Formula; Symmetry; Case; Method; ΦBn at the GaN(10−10) interface (r2SCAN+rVV10, HSE06 band edges) [eV]; p-type Schottky barrier height on GaN(10−10) (r2SCAN+rVV10 with HSE06 band edges) [eV]
Hf3N2; Immm; partner: GaN(10-10), face: (0 0 1); r2SCAN+rVV10 with HSE06's edges; 1.41; 1.84
Sc3N2; P-3m1; partner: GaN(10-10); r2SCAN+rVV10 with HSE06's edges; 0.83; 2.42